Calculated properties

Formula & Symmetry & Theory & Result & measured \\
\hline
monoclinic CoLi$_{2}$Na$_{2}$O$_{6}$Te & C2, #5 & r2SCAN+U shifted to the HSE06 gap & 589 nm index of refraction with vibration direction nearly normal to (001) 1.78; index of refraction at 589 nm along a principal axis tilted 3° from a 1.83; refractive index along the b axis at 589 nm 1.84 & - \\
K2OsO2Cl4 & I4/mmm & r2SCAN shifted to the HSE06 gap & refractive index perpendicular to the c axis at 589 nm 1.83; refractive index n in the crystallographic c direction at λ = 589 nm 2.11 & refractive index 1.757 (tetragonal, single crystal, at 589.3 nm, in the basal plane), refractive index 1.665 (tetragonal, single crystal, at 589.3 nm, along c) \\
monoclinic indium(III) selenide (In$_{2}$Se$_{3}$) & C2/m, #12 & r2SCAN+rVV10 shifted to the HSE06 gap & index of refraction at 589 nm along a principal axis tilted 51° from a 3.29; refractive index along the b axis at 589 nm 3.36; index of refraction at 589 nm for light polarized 31° from the c-axis 3.52 & - \\
monoclinic CmS$_{2}$ & P2$_{1}$/c, #14 & r2SCAN shifted to the HSE06 gap & refractive index n$_{a}$ at 589 nm 3.01; refractive index along the b axis at 589 nm 3.36; refractive index n in the crystallographic c direction at λ = 589 nm 3.79 & - \\
monoclinic CaCrO$_{12}$P$_{4}$ & C2/c, #15 & r2SCAN+U shifted to the HSE06 gap & index of refraction at 589 nm along a principal axis tilted 50° from a 1.56; refractive index along the b axis at 589 nm 1.58; index of refraction at 589 nm for light polarized 20° from the c-axis 1.59 & - \\
monoclinic Cu$_{2}$S$_{2}$SeZr & C2/m, #12 & r2SCAN shifted to the HSE06 gap & index of refraction at 589 nm along a principal axis tilted 5° from a 3.55; refractive index along the b axis at 589 nm 3.65; 589 nm index of refraction with vibration direction nearly normal to (001) 3.68 & - \\
K3TeO3F3 & R3 & r2SCAN shifted to the HSE06 gap & refractive index perpendicular to the c axis at 589 nm 1.57; refractive index n in the crystallographic c direction at λ = 589 nm 1.55 & - \\
rhombohedral Li$_{2}$O$_{6}$PdTe & R3, #146 & r2SCAN shifted to the HSE06 gap & refractive index perpendicular to the c axis at 589 nm 2.36; refractive index n in the crystallographic c direction at λ = 589 nm 2.10 & - \\